an individual Hf atom on the (211) surface of W was studied in PBEsol, where its minimum adatom–W distance in the ground-state adsorption geometry equals 2.68 angstrom, its adatom height at the lowest-energy site, relative to the outermost atom of the clean surface equals 1.33 angstrom, its Bader charge at the preferred adsorption site equals 0.79 e and its unsigned Hirshfeld spin moment of the adatom in its ground-state adsorption site equals 0.00 Bohr magnetons.
Within r2SCAN+rVV10, a lone Cu adatom on the W-alloyed Al(111) surface, with W in 25% of top-layer sites (remark: the adatom is metastable, as it's lower once it enters or rearranges the surface; the added element's arrangement is assumed) is found to have a minimum adatom–W distance in the ground-state adsorption geometry of 2.44 angstrom, an adatom height at the lowest-energy site, relative to the outermost atom of the clean surface of 1.65 angstrom and an unsigned Hirshfeld spin moment of the adatom in its ground-state adsorption site of 0.00 Bohr magnetons.
Within r2SCAN+rVV10, a single Ta adatom on the bare W termination of WC(0001) is found to have a minimum adatom–W distance in the ground-state adsorption geometry of 2.60 angstrom, an adatom height at the lowest-energy site, relative to the outermost atom of the clean surface of 1.96 angstrom, a Bader charge at the preferred adsorption site of 0.34 e and an unsigned Hirshfeld spin moment of the adatom in its ground-state adsorption site of 0.00 Bohr magnetons.